First-principles data

InBr3, isolated sheet / r²SCAN / electron affinity: 4.12 eV
Hf2WSi3C6 in P3m1, trigonal / HSE / density of states within about 0.4 eV of the Fermi level: 0.141 states/eV per atom
In5AlN3P3 in P3m1 / PET-OMAD-S (machine-learned potential) / bulk modulus: 90 GPa
MgPd3Cu2 in P-3m1, trigonal / rSCAN / volume: 13.9 Å³/atom
CsScMnI6 in P312, trigonal / PBEsol+DMFT / largest lasting moment of a d shell in the paramagnet: 4.844 μB / largest instantaneous moment of a d shell: 4.860 μB
Nb2AlSn3 in Fdd2, orthorhombic / PET-MAD-S 1.6 (machine-learned potential) / volume: 21.8 Å³/atom
La2TaNbO8 in C2, monoclinic, -1.6% biaxial strain in the (100) plane / SevenNet-l3i5 (machine-learned potential) / energy relative to the unstrained cell: 3.714 meV/atom / mean in-plane stress, positive in tension: -2.761 GPa
TiMn2Al in P4/mmm, tetragonal / PBEsol+SOC / net moment: 0.73 μB/atom
Mn6S3SeTe2 in Cm, monoclinic, on the lattice of Zn6S3SeTe2 / HSE (remark: doubtful: the cells may differ in a second way, such as a distortion that only some of them made, so their differences needn't come from the stated change) / largest spin moment on one atom: 4.489 μB
CS2 in P42/mnm, tetragonal, at 6 GPa / r2SCAN+D3(BJ) / volume: 19.0 Å³/atom
In5GaAl2Sb8 in Cm, monoclinic, +1% biaxial strain in the (001) plane / GGA-PBEsol / density of states within about 0.4 eV of the Fermi level: 0.387 states/eV per atom / mean in-plane stress, positive in tension: 1.450 GPa
TiVMn2S8 in P1, triclinic / r2SCAN+rVV10 / net moment: 0.58 μB/atom